Crystal & Space group & System & Method & Remark & Result \\
\hline
Mo & Im-3m & Mg-N pair (Mg on Mo's site and interstitial N), 108-site supercell & PBEsol on rescaled r2SCAN geometries & not checked against measurements; the interaction reaches far, so further shells and periodic images may matter & binding energy (of the most stable configuration found, positive if they attract) 0.603 eV \\
ruthenium & #194 & Mo_Ru + C_i defect complex, 96-site supercell, pair separation 2.06 Å, 4 common host neighbors, C coordinated by 5 Ru & PBEsol on rescaled r2SCAN geometries & not checked against measurements & binding energy (positive if they attract) 0.203 eV \\
single Hf atom on suspended graphene with a hexavacancy (one C6 ring missing) whose 6 rim atoms are each saturated with one F & - & - & RPBE on r2SCAN+rVV10 geometries & the same calculation in r2SCAN+rVV10 missed its lab check; a lower state that displaces an atom of the sheet isn't counted & binding energy (at its deepest site, against the free atom, positive if bound) 1.22 eV; energy relative to an adatom on the pristine sheet (at its deepest site) -0.33 eV \\
Cd adatom on a free-standing 1H-WS2 monolayer with two neighbouring V_S2 column vacancies, top and bottom S missing in each & - & - & HSE06+rVV10 on r2SCAN+rVV10 geometries & the same calculation in r2SCAN+rVV10 missed its lab check & binding energy (at its deepest site, against the free atom, positive if bound) 0.89 eV; energy relative to the free atom (at the transition state for passing through) 2.29 eV; energy relative to an adatom on the pristine sheet (at its deepest site) -0.67 eV; energy relative to an adatom on the pristine sheet (at the transition state for passing through) 2.51 eV \\
single Ta atom on unsupported pristine trigonal-prismatic (1H) monolayer WSe2 at 4% equibiaxial tensile strain & - & - & HSE06+rVV10 on r2SCAN+rVV10 geometries & the same calculation in r2SCAN+rVV10 missed its lab check & binding energy (at its deepest site, against the free atom, positive if bound) 6.63 eV \\
Cr single atom on pristine 1T-phase PtS2 monolayer, free-standing & - & - & rev-vdW-DF2 on r2SCAN+rVV10 geometries & the same calculation in r2SCAN+rVV10 missed its lab check; at its deepest site the atom has taken the place of one Pt, which it pushed off & binding energy (at its deepest site, against the free atom, positive if bound) 3.02 eV \\
one Cl atom on free-standing graphene with a divacancy whose 4 rim atoms are replaced by N and O in turn & - & - & RPBE-D3(0) on r2SCAN+rVV10 geometries & barely checked against measurements & binding energy (at its deepest site, against the free atom, positive if bound) 1.32 eV; energy relative to ½ Cl2 (at its deepest site) -0.02 eV; energy relative to an adatom on the pristine sheet (at its deepest site) -0.33 eV \\
Cu & Fm-3m & Ni-F pair (Ni on Cu's site and F on Cu's site), 108-site supercell, 3.00 Å apart, on lattice sites 2.53 Å apart, sharing no host neighbours & PBEsol on rescaled r2SCAN geometries & the same calculation in r2SCAN missed its lab check on indium's pairs in Cu and Ag & binding energy (positive if they attract) -0.120 eV \\
nickel monosilicide & #62 & carbon-oxygen complex with each atom occupying its own nickel vacancy in an off-centre position, MnP-type structure, 96-site supercell, pair separation 2.59 Å (ideal site separation 3.85 Å), 2 shared host neighbours, C coordinated by 4 Si and 1 Ni, O by 3 Si & RPBE on rescaled r2SCAN geometries & not checked against measurements; may include binding to the vacancies beside the guests; the interaction reaches far, so further shells and periodic images may matter & binding energy (positive if they attract) 0.163 eV \\
one Ga atom on free-standing pristine monolayer 1T-PtS2 & - & - & RPBE on r2SCAN+rVV10 geometries & the same calculation in r2SCAN+rVV10 missed its lab check; at its deepest site the atom has taken the place of one Pt, which it pushed off & binding energy (at its deepest site, against the free atom, positive if bound) 2.09 eV \\
Ir & Fm-3m & Ru-O pair (Ru on Ir's site and O off-centre on a vacant Ir site), 108-site supercell, 4.56 Å apart, on lattice sites 3.85 Å apart, sharing no host neighbours, O beside 3 Ir & r²SCAN & this method missed its lab check on indium's pairs in Cu and Ag; may include binding to the vacancy beside O & binding energy (positive if they attract) -0.032 eV \\
single Li atom on unsupported pristine trigonal-prismatic (1H) monolayer WSe2 at 6% equibiaxial tensile strain & - & - & r2SCAN+rVV10 & this method missed its lab check & binding energy (at its deepest site, against the free atom, positive if bound) 2.10 eV; energy relative to the free atom (at the transition state for passing through) 0.10 eV; energy relative to bulk Li (at its deepest site) -0.48 eV; energy relative to bulk Li (at the transition state for passing through) 1.72 eV \\